Computed values

Task: estimate the HSEsol result for the (10-11) surface plane of Ti2Ta (P6/mmm, No. 191) (6.8 Å slab) (remark: doubtful: a label or description may not fit the structure that was computed).
Answer: work function 4.62 eV

Q: What does PBEsol give for a substitutional niobium impurity at the zirconium site (next to 6 Te) in a sheet of Zr2SeTe3 (1 in every 12 substituted)?
A: The work function is 4.92 eV.